When the (01-12) surface of La2MnIr3 in R-3m (ending in half a plane of MnIr over La) is calculated with r²SCAN, the moment within spheres of topmost atoms (Mn) is 4.01 μB.
When the NASICON-type MnTi4(PO4)6(0001) surface (Ti termination above 3 O) is calculated with r2SCAN+U, the moment within spheres of topmost atoms (Mn) is 4.09 μB.
When the O6 Sr2 Ta1 Yb1(010) surface in No. 14 (O termination above O and SrO) is calculated with r²SCAN, the moment within spheres of topmost atoms (Yb) is 0.86 μB.
We ran r²SCAN on the 3R-silver nickel oxide(10-11) surface (half a plane of Ni termination above O) and found that its moment within spheres of topmost atoms (Ni) is 1.33 μB.
When the Cr1 Cs2 F10 H4(011) surface in No. 14 (HF (out of CsH2F) termination above HF2, CsH (out of CsH2F) and F) is calculated with r2SCAN+U, the moment within spheres of topmost atoms (Cr) is 1.61 μB.
We ran r²SCAN on the (112) surface of YCr2SiC in Cmcm (ending in Cr over Si) and found that its moment within spheres of topmost atoms (Cr) is 2.30 μB.
When the (10-10) surface of La3CoInS7 in P63 (ending in S over S and La) is calculated with r²SCAN, the moment within spheres of topmost atoms (Co) is 2.45 μB.
When a (10-1)-oriented surface of gadolinium metaborate (GdB3O6) in No. 15 (2 O termination above B) is calculated with r²SCAN, the moment within spheres of topmost atoms (Gd) is 6.88 μB.
When the Mn1 Pd7(110) surface in No. 65 (half a plane of Pd termination above Pd, Pd, Pd and Mn) is calculated with r²SCAN, the moment within spheres of topmost atoms (Pd) is 0.23 μB and the moment within spheres of topmost atoms (Mn) is 4.16 μB.
When a (001)-oriented surface of barium manganese arsenide (BaMn2As2) in No. 139 (half a plane of Ba termination above As) is calculated with r²SCAN (remark: The ionisation energy lies outside the usual range, so it may be wrong), the moment within spheres of topmost atoms (Mn) is 3.93 μB.
When the Ca1 O6 Ru2(10-11) surface in No. 162 (O termination above O and Ru) is calculated with r²SCAN, the moment within spheres of topmost atoms (Ru) is 1.20 μB.
When the Mn1 O11 P3 Sr2(011) surface in No. 14 (SrO4 termination above O) is calculated with r2SCAN+U, the moment within spheres of topmost atoms (Mn) is 3.34 μB.
When the La1 Mn1 O1 Sb1(110) surface in No. 129 (half a plane of MnO termination above LaSb) is calculated with r²SCAN, the moment within spheres of topmost atoms (Mn) is 4.27 μB.
We ran r²SCAN on the hexagonal perovskite Ba3MgRu2O9(0001) surface (half a plane of Mg termination above 3 O) and found that its moment within spheres of topmost atoms (Ru) is 1.32 μB.
We ran r²SCAN on the (001) surface of orthorhombic MnNiGe in Pnma (ending in Mn over Ge) and found that its moment within spheres of topmost atoms (Mn) is 3.94 μB.
We ran r²SCAN on the (100) surface of W2MnB2 in P4/mbm (ending in half a plane of Mn over B) and found that its moment within spheres of topmost atoms (Mn) is 3.94 μB.
We ran r²SCAN on the (100) surface of MnFe2Ge2 in Pmma (ending in half a plane of MnFe over FeGe2) and found that its moment within spheres of topmost atoms (Mn) is 4.01 μB and its moment within spheres of topmost atoms (Fe) is 2.86 μB.
We ran r²SCAN on the ZrCuSiAs-type LaMnAsO(102) surface in No. 129 (MnO termination above As) and found that its moment within spheres of topmost atoms (Mn) is 4.06 μB.
We ran r²SCAN on the F5 O1 Ti2(110) surface in No. 139 (half a plane of F termination above Ti2OF3) and found that its moment within spheres of topmost atoms (Ti) is 0.33 μB.
We ran r²SCAN on the Cu1 F6 Ir1(010) surface in No. 2 (F termination above 2 F) and found that its moment within spheres of topmost atoms (Cu) is 0.69 μB and its moment within spheres of topmost atoms (Ir) is 0.54 μB.
We ran r²SCAN on the Cr1 N2 Sc1(10-11) surface in No. 166 (half a plane of N termination above half a plane of Cr, half a plane of N and Sc) and found that its moment within spheres of topmost atoms (Cr) is 1.36 μB.
We ran r2SCAN+rVV10 on the C18H10CuN4O4(01-2) surface in No. 2 (H (out of OH2) termination above H, C, OH (out of OH2) and NH) and found that its moment within spheres of topmost atoms (Cu) is 0.60 μB.
When the Cu1 F5 Pd1 Rb1(011) surface in No. 74 (half a plane of Cu termination above RbF2) is calculated with r²SCAN, the moment within spheres of topmost atoms (Cu) is 0.33 μB.
We ran r²SCAN on the (100) surface of YCrS3 in Pnma (ending in 2 S over Y) and found that its moment within spheres of topmost atoms (Cr) is 2.67 μB.
We ran r²SCAN on the Co1 Dy2 Ge2(001) surface in No. 12 (Dy termination above Ge) (remark: 4f moments left out) and found that its moment within spheres of topmost atoms (Co) is 1.26 μB.
When the Cu1 Mg5 O6(10-1) surface in No. 12 (O termination above CuMg5O4) is calculated with r²SCAN, the moment within spheres of topmost atoms (Cu) is 0.66 μB.
We ran r²SCAN on the Fe2AlO4 spinel(111) surface (half a plane of Fe termination above 4 O) and found that its moment within spheres of topmost atoms (Fe) is 3.25 μB.
We ran r²SCAN on the Bi1 Gd3 O7(001) surface in No. 2 (half a plane of Bi termination above 2 O) and found that its moment within spheres of topmost atoms (Gd) is 6.78 μB.
When the Cr2 Ga6 Zr3(011) surface in No. 59 (half a plane of Cr termination above Ga) is calculated with r²SCAN, the moment within spheres of topmost atoms (Cr) is 3.59 μB.
When the δ-Ti3Hg(110) surface (half a plane of TiHg termination above 2 Ti) is calculated with r²SCAN, the moment within spheres of topmost atoms (Ti) is 0.87 μB.
When the Ba1 Mn1 Pr2 S5(101) surface in No. 140 (half a plane of S termination above S and Pr) is calculated with r²SCAN (remark: 4f moments left out), the moment within spheres of topmost atoms (Mn) is 4.00 μB.
When the B2 GdCu(111) surface (half a plane of Cu termination above Gd) is calculated with r²SCAN, the moment within spheres of topmost atoms (Gd) is 7.20 μB.